DFT results

Formula & Symmetry & System & Theory & Result \\
\hline
Fe3Sn & Fm-3m & - & DFT (PBEsol) & cell parameter a 5.915 Å \\
Ti8CN7 & Cmmm & - & r2SCAN meta-GGA & cell parameter a 6.010 Å; lattice parameter b 12.03 Å; unit-cell edge length c 4.250 Å \\
monoclinic AgAl₅Ti₂ & P2 & point defect W_Ti (site 2 of 2), with 12.5% tungsten & DFT (PBEsol) & cell parameter a 4.880 Å; lattice parameter b 5.578 Å; unit-cell edge length c 4.960 Å; mean dopant–neighbour distance over the 12 closest atoms 2.798 Å; ΔV_atom/V_atom -0.548 % \\
orthorhombic Bi₃In₃SbTl & Amm2 & point defect Zn_In (4-fold site), with 16.7% zinc & DFT (PBE) & cell parameter a 4.939 Å; lattice parameter b 9.810 Å; unit-cell edge length c 10.03 Å; mean dopant–neighbour distance over the 4 closest atoms 2.932 Å; ΔV_atom/V_atom -1.850 % \\
rhombohedral AlGaO₃ & R3c & - & DFT (PBEsol) & cell parameter a 4.890 Å; unit-cell edge length c 13.20 Å; density ρ 5.273 g/cm^3; nearest-neighbor distance averaged over all atoms 1.885 Å; average distance from Al to its 6 nearest neighbors 1.923 Å \\
hexagonal ReRu₃ & P6₃/mmc & - & DFT (PBE) & cell parameter a 5.464 Å; unit-cell edge length c 4.323 Å; density ρ 14.54 g/cm^3; nearest-neighbor distance averaged over all atoms 2.672 Å; min. internuclear distance 2.672 Å \\
rhombohedral Ge₂SiSn & R3m & - & DFT (PBEsol) & cell parameter a 4.121 Å; unit-cell edge length c 20.27 Å \\
orthorhombic GeSiTi₂ & Pmmm & point defect Sb_Ge, with 25% antimony & DFT (PBEsol) & cell parameter a 3.639 Å; lattice parameter b 3.767 Å; unit-cell edge length c 4.513 Å; mean dopant–neighbour distance over the 12 closest atoms 2.869 Å; ΔV_atom/V_atom 3.923 % \\